Calculated properties

Compound & Method & Remark & log₁₀(k_−1/s⁻¹), reverse step, per site with θ = 1 for each reacting adsorbate, T = 300 °C \\
\hline
the reaction cyclo[CH(SiI)CHCHCHCH]* → (Cp)* + SiI* on Si-terminated tetragonal MoSi2(112) & harmonic transition-state theory on optB88-vdW//rev-vdW-DF2 & the same calculation in rev-vdW-DF2 missed its lab check on barriers; the surface itself rearranges; a lower minimum than the products' lies just after the saddle & 9.8 \\